## bare Ru(0001) surface, reaction Ru(acac)2(CO)2 → Ru(acac)2(CO)* + CO* (Ru(acac)2(CO)2 = bis(acetylacetonato)dicarbonylruthenium) at a full inhibitor layer of aniline (bound by aniline → C6H6N* + ½ H2; 1.9 per nm²), 1.57 nm² slab cell, gas phase at 10 Pa
transition-state theory on optB88-vdW//r2SCAN+rVV10 results
remark: not checked against measurements; with estimated vibrations
Arrhenius activation energy of the reaction from the adsorbed state at 250 °C: 0.23 eV
log10[k(250 °C)/s⁻¹] for the adsorbed precursor state reacting: 10.9
log kb (base 10, backward reaction, s⁻¹) at 250 °C: 10.0
log10 of the forward rate per site in s⁻¹ at 250 °C, ignoring the reverse reaction: 4.1

## OH-functionalized 4H-SiC(0001) with one group on each top-layer Si atom, reaction O-H* + Ru(EtCp)2 → O-Ru(EtCp)* + EtCpH (Ru(EtCp)2 = bis(ethylcyclopentadienyl)ruthenium), 0.98 nm² slab cell, gas phase at 10 Pa
transition-state theory on optB88-vdW//r2SCAN+rVV10 results
remark: r2SCAN+rVV10 missed its lab check on sticking probabilities; a higher saddle may lie on the way; crowded by its periodic images; on the hexagonally stacked one of this polytype's two terraces; the saddle covers only part of the step
Arrhenius activation energy of the reaction from the adsorbed state at 250 °C: 2.66 eV
log10[k(250 °C)/s⁻¹] for the adsorbed precursor state reacting: -14.2
log kb (base 10, backward reaction, s⁻¹) at 250 °C: 11.0
log10 of the reaction probability at 250 °C: -22.9

## amorphous HfO₂ with 6.7 OH per 100 Å² of surface, reaction Hf(NEtMe)4 → HfC12H32N4(H)* (in which the surface's O-H bond parts, with what it took from the surface in brackets; Hf(NEtMe)4 = tetrakis(ethylmethylamido)hafnium) at a full inhibitor layer of butanethiol (bound by BuSH + OH* → C4H9S* + H2O; 3.3 per nm²), 1.19 nm² slab cell, gas phase at 10 Pa
transition-state theory on HSE06-D3(BJ)//r2SCAN+rVV10 results
remark: not checked against measurements; from a constrained structure, not a true saddle; one patch of a glass that a learned potential made; the top may be a constrained point on the way into the layer; with estimated vibrations
Arrhenius activation energy of the reaction from the adsorbed state at 250 °C: 0.57 eV
log10[k(250 °C)/s⁻¹] for the adsorbed precursor state reacting: 3.9
log kb (base 10, backward reaction, s⁻¹) at 250 °C: 2.0
log10 of the forward rate per site in s⁻¹ at 250 °C, ignoring the reverse reaction: -5.0

## bare Mo(110) surface, reaction FC6H4NH2 → C6H5FN* + H* (by N-H scission), 1.12 nm² slab cell, gas phase at 10 Pa
transition-state theory on optB88-vdW//r2SCAN+rVV10 results
remark: r2SCAN+rVV10 missed its lab check on sticking probabilities
Arrhenius activation energy of the reaction from the adsorbed state at 250 °C: 0.75 eV
log10[k(250 °C)/s⁻¹] for the adsorbed precursor state reacting: 6.2
log kb (base 10, backward reaction, s⁻¹) at 250 °C: 0.6
log10 of the reaction probability at 250 °C: 0.0

## bare Co(0001) surface, reaction Ru(tmm)(CO)3 → C7H5O3Ru* + H* (by C-H scission; Ru(tmm)(CO)3 = tricarbonyl(trimethylenemethane)ruthenium) at a full inhibitor layer of ethanol (bound by EtOH → C2H5O* + ½ H2; 5.4 per nm²), 1.47 nm² slab cell, gas phase at 10 Pa
transition-state theory on rev-vdW-DF2//r2SCAN+rVV10 results
remark: not checked against measurements; an unconfirmed saddle; the inhibitors move aside, over an unknown barrier; with estimated vibrations
Arrhenius activation energy of the reaction from the adsorbed state at 250 °C: 1.37 eV
log10[k(250 °C)/s⁻¹] for the adsorbed precursor state reacting: -1.0
log kb (base 10, backward reaction, s⁻¹) at 250 °C: 11.3
log10 of the reaction probability at 250 °C: -16.8

## methylated amorphous SiO₂ with 2.8 Si-CH₃/nm² and 1.4 OH/nm² (model of SiOCH), reaction O-H* + SiMe2(NMe2)2 → O-SiMe2(NMe2)* + HNMe2 (SiMe2(NMe2)2 = bis(dimethylamino)dimethylsilane), 1.45 nm² slab cell, gas phase at 10 Pa
transition-state theory on optB88-vdW//r2SCAN+rVV10 results
remark: r2SCAN+rVV10 missed its lab check on sticking probabilities; one patch of a glass that a learned potential made; the slab may have a lower form
Arrhenius activation energy of the reaction from the adsorbed state at 250 °C: 0.60 eV
log10[k(250 °C)/s⁻¹] for the adsorbed precursor state reacting: 5.3
log kb (base 10, backward reaction, s⁻¹) at 250 °C: -0.9
log10 of the reaction probability at 250 °C: -3.3

## bare Cu(111), reaction HfI4 → HfI3* + I*, 0.88 nm² cell, gas at 10 Pa
transition-state theory on optB88-vdW//r2SCAN+rVV10 results
remark: r2SCAN+rVV10 missed its lab check on sticking probabilities
Arrhenius activation energy of the reaction from the adsorbed state at 250 °C: 0.14 eV
log10[k(250 °C)/s⁻¹] for the adsorbed precursor state reacting: 11.0
log kb (base 10, backward reaction, s⁻¹) at 250 °C: 10.3
log10 of the forward rate per site in s⁻¹ at 250 °C, ignoring the reverse reaction: 3.9

## amorphous Al₂O₃ with 7.2 OH per 100 Å² of surface, reaction O-H* + Ru(C6H6)(chd) → O-Ru(C6H6)(chd·H)* (Ru(C6H6)(chd) = (benzene)(1,3-cyclohexadiene)ruthenium), 1.11 nm² slab cell, gas phase at 10 Pa
transition-state theory on ωB97M-V//r2SCAN+rVV10 results
remark: r2SCAN+rVV10 missed its lab check on sticking probabilities; a lower path may exist; includes a surface proton's move; one patch of a glass that a learned potential made; other bonds change too; the slab has a lower form
Arrhenius activation energy of the reaction from the adsorbed state at 250 °C: 0.86 eV
log10[k(250 °C)/s⁻¹] for the adsorbed precursor state reacting: 2.9
log10 of the forward rate per site in s⁻¹ at 250 °C, ignoring the reverse reaction: -1.2

## amorphous WO₃ with 4.1 OH/nm² (model of the native oxide on W), reaction [C4H9O3P]H* + MoCl5 → [C4H9O3P]MoCl4* + HCl at a full inhibitor layer of butylphosphonic acid (bound by BuPO3H2 + OH* → PC4H10O3* + H2O; 1.4 per nm²), less one molecule per cell,, 1.46 nm² slab cell, gas phase at 10 Pa
transition-state theory on r2SCAN+rVV10 results
remark: not checked against measurements; from a constrained structure, not a true saddle; one patch of a glass that a learned potential made; the true top may be higher; with estimated vibrations
Arrhenius activation energy of the reaction from the adsorbed state at 400 °C: 0.63 eV
log₁₀ of the Arrhenius prefactor for the surface reaction starting from the adsorbed state, in s⁻¹, at 400 °C: 13.2
log10[k(400 °C)/s⁻¹] for the adsorbed precursor state reacting: 8.5
log10 of the reaction probability at 400 °C: -1.9

## Cu2O(100) with 5.6 bridging OH per nm² (a model of copper's native oxide), reaction O-H* + HfCp2Me2 → O-Hf(C5H5)2Me* + CH4 (HfCp2Me2 = bis(cyclopentadienyl)dimethylhafnium), 1.43 nm² cell, gas at 10 Pa
transition-state theory on optB88-vdW//r2SCAN+rVV10 results
remark: r2SCAN+rVV10 missed its lab check on sticking probabilities
Arrhenius activation energy of the reaction from the adsorbed state at 250 °C: 0.41 eV
log10[k(250 °C)/s⁻¹] for the adsorbed precursor state reacting: 7.1
log kb (base 10, backward reaction, s⁻¹) at 250 °C: -9.8
log10 of the reaction probability at 250 °C: -1.8

## amorphous TiO2 with 4.1 OH per nm², reaction C5H7O2* + H2 → Hacac + H* at a full inhibitor layer of acetylacetone (enol) (bound by Hacac + OH* → C5H7O2* + H2O; 2.0 per nm²), 1.46 nm² cell, gas at 10 Pa
transition-state theory on optB88-vdW//r2SCAN+rVV10 results
remark: r2SCAN+rVV10 missed its lab check on layers' densities and losses; one patch of a glass that a learned potential made
Arrhenius activation energy of the reaction from the adsorbed state at 250 °C: 1.62 eV
log10[k(250 °C)/s⁻¹] for the adsorbed precursor state reacting: -4.3
Arrhenius activation energy for desorption of the gaseous product at 250 °C: 0.81 eV
250 °C desorption rate constant of the gaseous product, as log10(k/s⁻¹): 10.3
log10 of the reaction probability at 250 °C: -20.1

## bare TiN(100), reaction RuCp2 → C10H9Ru* + H* (by C-H scission, with the H going to the surface's N; RuCp2 = bis(cyclopentadienyl)ruthenium) at a full inhibitor layer of acetylacetone (enol) (bound by Hacac → C5H7O2* + ½ H2; 3.4 per nm²), less one molecule per cell,, 1.78 nm² cell, gas at 10 Pa
transition-state theory on rev-vdW-DF2//r2SCAN+rVV10 results
remark: not checked against measurements; with estimated vibrations
Arrhenius activation energy of the reaction from the adsorbed state at 250 °C: 2.36 eV
log10[k(250 °C)/s⁻¹] for the adsorbed precursor state reacting: -10.0
log kb (base 10, backward reaction, s⁻¹) at 250 °C: 9.1
log10 of the forward rate per site in s⁻¹ at 250 °C, ignoring the reverse reaction: -18.6

## amorphous Si₃N₄, surface groups: 4.3 NH₂/nm² + 4.3 NH/nm², reaction N-H* + Hf(NMe2)4 → N-Hf(NMe2)3* + HNMe2 (Hf(NMe2)4 = tetrakis(dimethylamido)hafnium) at a full inhibitor layer of butylamine (bound by BuNH2 → C4H11N*; 1.7 per nm²), less one molecule per cell,, 1.16 nm² slab cell, gas phase at 10 Pa
transition-state theory on ωB97M-V//r2SCAN+rVV10 results
remark: not checked against measurements; its edge-sharing tetrahedra may be unusually reactive; one patch of a glass that a learned potential made; the slab has a lower form; with estimated vibrations
Arrhenius activation energy of the reaction from the adsorbed state at 250 °C: 0.48 eV
log10[k(250 °C)/s⁻¹] for the adsorbed precursor state reacting: 8.4
log10 of the reaction probability at 250 °C: 0.0

## bare W(110) surface, reaction SiH2(NEt2)2 → SiH2(NEt2)* + NEt2* (SiH2(NEt2)2 = bis(diethylamino)silane) at a full inhibitor layer of (dimethylamino)trimethylsilane (bound by SiMe3(NMe2) → SiC5H14N* + ½ H2; 2.0 per nm²), 1.48 nm² slab cell, gas phase at 10 Pa
transition-state theory on rev-vdW-DF2//r2SCAN+rVV10 results
remark: not checked against measurements; from a constrained structure, not a true saddle; other bonds change too; the inhibitors move aside, over an unknown barrier; the top may be a constrained point on the way into the layer; with estimated vibrations
Arrhenius activation energy of the reaction from the adsorbed state at 250 °C: 0.65 eV
log10[k(250 °C)/s⁻¹] for the adsorbed precursor state reacting: 5.4
log kb (base 10, backward reaction, s⁻¹) at 250 °C: -1.3
log10 of the reaction probability at 250 °C: -9.1

## hydroxylated monoclinic ZrO₂(-111) with 4.5 bridging OH nm⁻², reaction C2H3O2* + H2O → AcOH + OH* at a full inhibitor layer of acetic acid (bound by AcOH + OH* → C2H3O2* + H2O; 4.5 per nm²), 1.33 nm² slab cell, gas phase at 10 Pa
transition-state theory on optB88-vdW//r2SCAN+rVV10 results
remark: r2SCAN+rVV10 missed its lab check on layers' densities and losses; a higher saddle may lie on the way; the saddle may be that of another motion
Arrhenius activation energy of the reaction from the adsorbed state at 250 °C: 1.37 eV
log10[k(250 °C)/s⁻¹] for the adsorbed precursor state reacting: -0.4
log kb (base 10, backward reaction, s⁻¹) at 250 °C: 11.5
log10 of the reaction probability at 250 °C: -8.6

## a-Si₂N₂O (NH₂: 1.7 nm⁻², OH: 3.4 nm⁻², NH: 3.4 nm⁻²), reaction O-H* + GeH4 → O-GeH3* + H2, 1.18 nm² slab cell, gas phase at 10 Pa
transition-state theory on rev-vdW-DF2//r2SCAN+rVV10 results
remark: this method missed its lab check on sticking probabilities; its edge-sharing tetrahedra may be unusually reactive; one patch of a glass that a learned potential made; the slab has a lower form
Arrhenius activation energy of the reaction from the adsorbed state at 250 °C: 1.38 eV
log10[k(250 °C)/s⁻¹] for the adsorbed precursor state reacting: -2.2
log kb (base 10, backward reaction, s⁻¹) at 250 °C: -4.4
log10 of the reaction probability at 250 °C: -15.2